Simulation summary

At the DFT (LDA) level, Ir replacing Ru in RuVTiC (space group P-3m1) (25% Ir doping) shows a DOS near EF (about ±0.4 eV) of 0.694 states/eV per atom. At the DFT (r2SCAN) level, Bi replacing S (next to 3 Cd and 1 Mg) in ordered Mg0.5Cd0.5S (space group R3m) (substitution level 1/14) shows a net spin magnetic moment per cell of 1 μ_B and a max. atomic spin moment ms of 0.291 μ_B. According to MACE-MPA-0 (machine-learned potential), NiCoFe2 (space group P4/mmm) has a K0 of 156 GPa. According to DFT (PBE), the (10-10) surface of CuCo (space group P6_3/mmc) (4.3 Å thick) has a DOS near EF (about ±0.2 eV) of 0.946 states/eV per atom, a spin polarisation of the electronic states near the Fermi level of -62.80 % and a max. atomic spin moment ms of 1.758 μ_B. According to AM05, a 2D form of Ga2AlIn3Se3Te3 (remark: doubtful) has an ionisation energy of 4.79 eV. At the HSEsol level, the (100) surface of TiSiO4 (space group Cmmm) (15.7 Å film) shows an ionisation energy of 8.75 eV. At the r2SCAN+SOC level, a (110)-oriented slab of AuPd (approximately 10 Å thick, {100} in cubic notation, with platinum replacing the outermost gold) (remark: doubtful) shows an electron work function of 5.39 eV. At the DFT (PBEsol) level, the (11-20) surface of Ca3S2Se (space group P-6m2) (8.0 Å thick) shows a theoretical lowest direct band-gap energy E_dir of 2.315 eV.